Simulation summary

LaNiBN (001) [P4/nmm], top layer N, then La / r2SCAN meta-GGA / outer atoms move out from slab middle (N) 0.04 Å
SrBi2Ta2O9 (strontium bismuth tantalum oxide) [Cmc21] / r2SCAN+rVV10 / exfoliation energy 34.4 meV/Å² / exfoliation energy 37 meV/atom / exfoliation energy without relaxing the layer 44.6 meV/Å² / layer ionisation energy 5.05 eV
Ru2Si3 (diruthenium trisilicide) [Pbcn], B_Si, Wyckoff 8d, x = 0.18, y = 0.06, z = 0.59 / r2SCAN with HSE06 band edges / transition level above valence band (0/-1) 0.00 eV / transition level below conduction band (0/-1) 1.09 eV
zincblende magnesium selenide, Va_Mg^0, Mg-rich regime / r2SCAN+rVV10 / unrelaxed formation energy 5.93 eV / change of net moment 2 μB
Nb8Mn [I4/mmm], Va_Mn^0, Mn-rich regime / r2SCAN meta-GGA / formation energy 2.07 eV
Sb2S3 (diantimony trisulfide) [P-1], (001)-oriented surface, top layer S, then S and Sb, from the bulk band edges / r2SCAN+rVV10 / electron affinity 3.65 eV
AlB2-type tantalum diboride, dilute Ca_Ta / r2SCAN meta-GGA (remark: with a chemical potential of -1.32 eV for the replaced atom) / heat of solution from its element -1.12 eV
TmPtSi (001) [Pnma], top layer PtSi, then Tm / r2SCAN meta-GGA / work function 4.56 eV